Q: What does r2SCANh give for RhIn19Bi12O48 (space group R-3)?
A: The theoretical minimum vertical gap between the valence and conduction bands is 2.97 eV, the theoretical Eg (with SOC) is 2.84 eV, the theoretical density is 7.93 g cm⁻³ and the ΔE vs. competing phases is 99 meV per atom.

Task: estimate the DFT-r2SCAN result for LaTaSiO6 (space group P312).
Answer: theoretical minimum vertical gap between the valence and conduction bands 4.16 eV